amorphous oxide with a metal composition of In:Ga:Zn = 1:3:2, Ga atom (bonded to 4 O; 3.70 Å from the defect) at an O vacancy (charge 0; the missing O was bonded to 1 In, 1 Ga and 2 Zn; nearest metals Ga at 1.5 Å, Zn at 1.5 Å, Zn at 2.3 Å, In at 2.7 Å and Ga at 3.4 Å) | HSE06 on r²SCAN geometries (remark: such values missed their lab check; a learned potential made the glass) | C_Q(⁷¹Ga): -9.5 MHz
coherently strained Ru on Au(110) | rev-vdW-DF2 (remark: the same calculation in r2SCAN+rVV10 missed its lab check on wetting) | ΔE_f (ML 1) per atom vs. unstrained bulk metal, negative for wetting: 2.15 eV | energy change per atom on transferring metal from its unstrained bulk to monolayer 2: 0.45 eV | difference in surface energy between the 1 ML-covered and clean substrate, film atoms referenced to the bulk metal: 2.85 J/m² | binding energy per atom of the first monolayer relative to free atoms (positive = bound): 5.01 eV | overlayer-to-subsurface energy difference per atom, E_sub − E_surf, for the first ML capped by one substrate layer: -0.56 eV
amorphous Si3N4 with 4.3 NH2 and 4.3 NH per nm², etch step (*N)3Si(NH2) + HF(g) + H2O(g) → (*N)3SiF + H2O(g) + NH3(g) (HF replacing NH2, with H2O as the proton's relay), at the Si that starts bonded to N at 1.73, N at 1.73, N at 1.79 and N at 1.79 Å, whose 1.73 Å bond breaks, 1.16 nm² cell | rev-vdW-DF2//r²SCAN+rVV10 (remark: not checked against measurements; one patch of a glass that a learned potential made; one site of one small amorphous model; the surface is metastable, as it has a lower form) | total adsorption energy of the two co-adsorbed reactants (negative for exothermic adsorption): -1.68 eV
one vanadium atom on an unsupported 1T-phase ZrS2 monolayer with one sulfur vacancy on the upper side | rev-vdW-DF2 on r²SCAN+rVV10 geometries (remark: not checked against measurements; assumes that the spin changes freely) | E_b(top→bottom) through the sheet, referenced to the landing site: 1.38 eV | E_a for penetration of the sheet from below, from the landing site: 2.38 eV
low-cristobalite SiO2 (101) facet carrying trimethylsilyloxy groups at 2.4/nm² and OH at 2.4/nm², N atom (in a molecule with no bond to the surface; bonded to 2 C; accepting an H bond from O) of intact adsorbed pyridine, 0.61 nm⁻² coverage | HSE06 ΔSCF on r²SCAN+rVV10 geometries (remark: its lab check passed, but had no case like this; one of several forms of this termination) | nitrogen 1s ionisation energy referred to the adsorbate-free surface's vacuum level after calibration against a single measured line: 404.53 eV
a-Ta2O5 with a surface OH coverage of 4.7 per nm², MoCl5 adsorbed on a full inhibitor layer of acetic acid (bound by AcOH + OH* → C2H3O2* + H2O; 3.9 per nm²), surface cell area 1.27 nm² | transition-state theory on rev-vdW-DF2//r²SCAN+rVV10 (remark: not checked against measurements; one patch of a glass that a learned potential made; the slab has a lower form; with estimated vibrations) | molecular desorption activation energy from the local Arrhenius slope at 400 °C: 1.11 eV | decadic logarithm of the molecular desorption rate constant in s⁻¹ at 250 °C: 6.2 | decadic logarithm of the molecular desorption rate constant in s⁻¹ at 400 °C: 8.6 | decadic logarithm of the molecular desorption rate constant in s⁻¹ at 550 °C: 10.1
gas-phase reaction BMe2(Me-amd) → BMe(Me-amd) + Me, Me-amd: N,N'-dimethylacetamidinato | a collision-limit estimate on ωB97M-V//PBE0-D3(BJ) (remark: not checked against measurements) | common logarithm of an upper bound on the high-pressure-limit rate constant in s⁻¹ at 200 °C: -18.5 | common logarithm of an upper bound on the high-pressure-limit rate constant in s⁻¹ at 300 °C: -12.0 | common logarithm of an upper bound on the high-pressure-limit rate constant in s⁻¹ at 400 °C: -7.4
splitting of chemisorbed Al(C2H5)2Cl into adsorbed Al(C2H5)2 and a chlorine adatom on Al-terminated Al3Ti(110) | harmonic transition-state theory on RPBE//rev-vdW-DF2 (remark: only an estimate, as no saddle converged) | log10 k_fwd (s⁻¹) at 200 °C: 11.4 | log10 k_fwd (s⁻¹) at 300 °C: 11.6 | log10 k_fwd (s⁻¹) at 400 °C: 11.7 | log10 of the reverse rate constant in s⁻¹ at 300 °C, per site at unit coverages: 10.5 | log10 of the reactive uptake coefficient per gas-surface collision at T = 300 °C: -4.4